Simulation summary

At the PBEsol level, the band of the antisymmetric Ru-C stretch of C bonded to O and Ru (mixed with the torsion of OH bonded to Si; one mode per cell) at the reacting site after the step Ru(chd)(CO)3 → Ru(chd)(CO)2* + CO (chd = 1,3-cyclohexadiene) on (101)-oriented alpha-cristobalite SiO2 with 4.9 Q3 Si-OH surface sites per nm² (1.6 nm² cell) (remark: such values missed their lab check in r2SCAN+rVV10; the product may have lower forms) shows a harmonic wavenumber of 528 cm-1.